r²SCAN predicts that an In atom (bonded to 5 O; to 4 O without the defect; 3.44 Å from the defect) at an O vacancy (charge +2; the missing O was bonded to 2 Ga and 2 Zn; nearest metals Ga at 2.1 Å, Zn at 2.2 Å, Zn at 2.3 Å, Ga at 2.3 Å and In at 3.4 Å) in amorphous InGaZnO4 generated with a cooling rate of 3 K/ps (remark: such values missed their lab check, which had only other elements; a learned potential made the glass) has a nuclear quadrupole interaction constant C_Q(¹¹⁵In) of -266 MHz and a quadrupolar asymmetry parameter ηQ of 0.77.
LDA gives wurtzite AlN with Zn on 12.5% of the cation sites and Sn on 12.5% of the cation sites (stress-free, one quasi-random Al36Zn6Sn6N48 cell) a basal-plane static dielectric constant at fixed strain of 9.27 and a c-axis static dielectric constant, strain-clamped of 11.00.
r²SCAN gives an O atom (bonded to 1 In, 1 Ga and 1 Zn at 1.85 to 2.19 Å) in a-In–Ga–Zn–O with cation ratio In:Ga:Zn = 2:1:2 (undefected host, quenched structure no. 3) (remark: such values missed their lab check; a learned potential made the glass) a nuclear quadrupole coupling constant C_Q of ¹⁷O of 4.29 MHz and a quadrupolar asymmetry parameter ηQ of 0.12.
CCSD(T)//PBE0-D3(BJ) gives the gas-phase reaction Cu3I3 → 3 CuI (remark: not checked against measurements) an enthalpy of dissociation at 298 K of 560.9 kJ mol⁻¹.
RPBE//rev-vdW-DF2 predicts that the elementary step CH3CH2CH2* → CH3CHCH2* + H* at the N/Ti-terminated (100) surface of TiN has a forward activation barrier from the adsorbed reactant of 1.17 eV.
binary-encounter-Bethe (BEB) theory on Hartree-Fock orbitals with an ωB97M-V threshold gives gaseous InBr3(SMe2) (name: tribromo(dimethyl sulfide)indium) (remark: not checked against measurements) a total electron ionization (EI) cross-section maximum of 24.3 Å² and an electron impact energy at maximum σ_ion of 66 eV.
r2SCAN+rVV10 predicts that wurtzite GaN with 18.8% Mg on the cation sublattice compensated by V_N on 6.25% of N sites (stress-free, Ga39Mg9N45 SQS supercell, one configuration, monodomain) (remark: not checked against measurements) has a piezoelectric coefficient e33 of 0.94 C m⁻², a piezoelectric coefficient e31 of -0.42 C m⁻², a piezoelectric coefficient e15 of -0.32 C m⁻² and an effective piezoelectric stress coefficient e31,f of a clamped film of -0.70 C m⁻².
scalar-relativistic r2SCAN predicts that an isolated neutral P–Co atom pair (lowest electronic state identified) has an E(next) − E(lowest) for the electron configurations found at R = 0.35 Å of 0.09 eV, an E(next) − E(lowest) for the electron configurations found at R = 0.5 Å of 0.65 eV, an E(next) − E(lowest) for the electron configurations found at R = 0.6 Å of 0.65 eV, an E(next) − E(lowest) for the electron configurations found at R = 0.7 Å of 0.31 eV, an E(next) − E(lowest) for the electron configurations found at R = 1 Å of 0.61 eV and an E(next) − E(lowest) for the electron configurations found at R = 1.1 Å of 0.20 eV.